[DFT (r2SCAN)] monoclinic zirconium(IV) oxide, defect pair of Cl substituting for O and an interstitial H atom (Cl_O–H_i), charge +2, at a 3-fold site of O, C1 symmetry, atom: the defect's H, with 1 O and 1 Zr as neighbours: bond angle O-H-Zr = 66 degrees, distance H···O (to the nearest acceptor that the O-H faces) = 1.96 Å, distance O···O (to the nearest acceptor that the O-H faces) = 2.6 Å, angle O-H···O (to the nearest acceptor that the O-H faces) = 121 degrees